crystal & symmetry & system & method & remark & theoretical band gap Eg [eV] \\
\hline
WCo2Al & P4/mmm & (110) surface, 3.8 Å film & HSE & - & 0.00 \\
CrGaSe3 & P21/m & - & r²SCAN & - & 0.96 \\
cubic Cu2ZnO4 & Fd-3m & - & PBEsol+DMFT & - & 2.53 \\
GdAlF6 & Fm-3m & - & HSE & - & 9.40 \\
orthorhombic V5Cu & Cmmm & (010) surface plane, slab thickness = 6.0 Å & HSE & - & 0.00 \\
SrPdRuGe2 & I-4m2 & (100) surface, 4.2 Å film & HSE & - & 0.00 \\
orthorhombic Rb2NiSb2 & Cmcm & (100) surface plane, slab thickness = 11.0 Å & HISS+SOC & doubtful: the gap is so narrow that the bands may be crossed or inverted & 0.11 \\
orthorhombic Mn2Fe4GeGa & Amm2 & - & LDA & - & 0.00 \\